alpha-cristobalite SiO2 (101) surface, single silanol coverage 4.9 /nm², reaction O-Mo(NtBu)2(NMe2)* → O-Mo(NtBu)(NMe2)(NH)* + Me2C=CH2 (alkene elimination; following O-H* + Mo(NtBu)2(NMe2)2 → O-Mo(NtBu)2(NMe2)* + HNMe2; the grafted Mo is bonded to one O of the surface), in-plane supercell area 1.63 nm² by transition-state theory on rev-vdW-DF2//r²SCAN+rVV10 (remark: not checked against measurements; a lower path may exist) -> log10 k_int (k_int in s⁻¹, from an intermediate) at 100 °C -12.5, log10 k_int (k_int in s⁻¹, from an intermediate) at 200 °C -6.9, log10 k_int (k_int in s⁻¹, from an intermediate) at 300 °C -3.3, log10 k_int (k_int in s⁻¹, from an intermediate) at 400 °C -0.7
biaxially strained (−3.0%) clean Si(001)-(2×1), reaction SiH2Cl2(g) → SiH2Cl* + Cl* (dissociative adsorption; the two halves go to the two atoms of one dimer) at whichever two nearby dimer atoms give the lowest path (bare Si and bare Si), in-plane supercell area 2.22 nm² by transition-state theory on HSE06-D3(BJ)//r²SCAN+rVV10 (remark: r2SCAN+rVV10 missed its lab check on barriers) -> log10 k (s⁻¹) for barrier crossing from the adsorbed state, 800 °C 11.3, log10 k (s⁻¹) for barrier crossing from the adsorbed state, 1000 °C 11.4
clean Si(001) 2×1, reaction SiH4(g) → SiH3* + H* (dissociative adsorption; SiH3 goes to the Ge atom and H to the Si atom) at the two atoms of one dimer (bare Si and bare Ge), in-plane supercell area 2.36 nm² by transition-state theory on HSE06-D3(BJ)//r²SCAN+rVV10 (remark: r2SCAN+rVV10 missed its lab check on barriers) -> log10 k (s⁻¹) for barrier crossing from the adsorbed state, 800 °C 10.4, log10 k (s⁻¹) for barrier crossing from the adsorbed state, 1000 °C 10.7